1. SnTe2(110) surface (space group Pa-3), thickness t = 7.9 Å: r²SCAN (remark: doubtful: the cells may differ in a second way, such as a distortion that only some of them made, so their differences needn't come from the stated change) electron affinity 4.4 eV
2. K3Na2I5 (space group Immm), (010) surface, 3.4 Å film: HSE electron affinity 1.6 eV
3. In2GaPSb2 (space group I-4m2), (100) surface, 10.9 Å film: HSE electron affinity 3.9 eV
4. ScPoBr (space group Pmmn), sheet, 2 layers: LDA electron affinity 4.8 eV
5. TiGeTe4 (space group Cmc2_1), freestanding sheet, layer count 2: LDA electron affinity 4.5 eV
6. InAl4P2As3(100) surface (space group Imm2), thickness t = 8.0 Å: PBEsol+D3(BJ) electron affinity 4.2 eV
7. CsAuSe3(110) surface (space group C2/c), thickness t = 11.0 Å: PBEsol+D3(BJ) electron affinity 3.6 eV
8. CdPo (space group F-43m), (110) surface, 14.2 Å film: HSE electron affinity 4.2 eV
9. ScNbO4(010) surface (space group C2/c), thickness t = 5.2 Å: HSE (remark: doubtful: the cells may differ in a second way, such as a distortion that only some of them made, so their differences needn't come from the stated change) electron affinity 2.3 eV
10. KIrS2 (space group R3m), (11-20) surface, 5.5 Å film: r²SCAN+SOC electron affinity 3.5 eV
11. LaYS3(100) surface (space group P2_1/m), thickness t = 15.6 Å: r²SCAN+SOC electron affinity 4.3 eV
12. K4MgCdSn2 (space group P-6m2), (11-20) surface, 13.0 Å film: HSE electron affinity 2.9 eV
13. SrCaHgP2(010) surface (space group Cmc2_1), thickness t = 8.3 Å: HSE electron affinity 1.8 eV
14. SrAu2SiSe4 (space group I222), (010) surface, 7.7 Å film: HSE electron affinity 3.6 eV
15. CsHg2GaSe4 (space group I222), (001) surface, 9.1 Å film: r²SCAN electron affinity 3.7 eV
16. ZnAlPS(11-20) surface (space group R3m), thickness t = 17.2 Å: HISS electron affinity 3.6 eV
17. SnZrS3(010) surface (space group Pnma), thickness t = 5.5 Å: r²SCAN electron affinity 4.2 eV
18. CaInO2Cl (space group C2/m), (100) surface, 10.8 Å film: HSE electron affinity 3.9 eV
19. hexagonal La2O3(10-11) surface, thickness t = 5.9 Å: GGA-PBEsol electron affinity 1.2 eV [experimental value: La2O3 (P-3m1): electron affinity = 1.9 eV]
20. CaBiO3(010) surface (space group P2_1/c), thickness t = 9.0 Å: r²SCAN+D3(BJ) electron affinity 4.5 eV
21. KNa2VO4, thin film exposing the (100) face, film thickness ~14 Å, plane indexed on the ordered lattice, Se replacing the outermost O atoms: vdW-DF3-opt2 electron affinity 4.6 eV
22. Cd2ZnSeTe2(100) surface (space group Cmc2_1), thickness t = 13.2 Å: LDA electron affinity 4.2 eV
23. Sc2BiSbTe6 (space group Pm), freestanding sheet, layer count 2: r²SCAN+D3(BJ) (remark: doubtful) electron affinity 5.9 eV
24. Sr4CaO5(110) surface (space group I4/m), thickness t = 5.6 Å: HISS electron affinity 0.9 eV